{"compound": "In2O3(111) (bixbyite, clean surface)", "system": "F atom (bonded to Mo; one of 4 alike) of intact adsorbed MoF6, surface coverage 0.56 nm⁻²", "method": "r2SCAN+rVV10", "remark": "partly dissociated, with a bond stretched by over 18%; at best metastable, as a reacted form is lower; a bond of the surface opens", "bonded F–Mo distance [Å]": 1.85, "z − z(top heavy atom of the adsorbate-free surface) [Å]": 2.8}